{"compound": "Th5Sb4As", "space_group": "R-3m", "method": "r2SCAN+rVV10", "lightness in the CIE L*a*b* color space": 61, "a* value": -1, "CIELAB b*": -11, "chroma C*": 11}
{"compound": "Ti2GeSi", "space_group": "Amm2", "method": "r²SCAN", "plasma energy [eV]": 2.59, "root-mean-square Fermi velocity [×10⁵ m/s]": 3.65, "resistivity–mean free path product (ρλ) [×10⁻¹⁶ Ω m²]": 28.5, "lowest plasma frequency ωp [eV]": 2.47, "maximum plasma frequency [eV]": 2.80, "ρλ product along the best axis [×10⁻¹⁶ Ω m²]": 25.3}
{"compound": "Rb2(PF6)Cl", "space_group": "C2/m, No. 12", "method": "r²SCAN", "formation enthalpy [eV atom⁻¹]": -2.85}
{"compound": "Ce2RhIn8 intermetallic", "space_group": "P4/mmm, No. 123", "method": "r²SCAN", "shortest Rh–In distance [Å]": 2.77, "In–In nearest-neighbor distance [Å]": 2.94, "shortest Ce–In distance [Å]": 3.28}
{"compound": "Co2Fe3Ti(PO4)6", "space_group": "R3, No. 146", "method": "r2SCAN+U", "bulk modulus K [GPa]": 132}
{"compound": "ZrPdCuZn intermetallic", "space_group": "F-43m, No. 216", "method": "r²SCAN", "bulk modulus K [GPa]": 144}
{"compound": "Au7P10I", "space_group": "P-62m, No. 189", "method": "r²SCAN", "ab-plane effective electron mass [mₑ]": 0.25, "electron effective mass along the c axis [mₑ]": 0.17}
{"compound": "Zr6FeAg2 intermetallic", "space_group": "P-62m, No. 189", "method": "r²SCAN", "logarithmic volume derivative of the magnetic moment": 5.84, "bulk modulus B [GPa]": 102}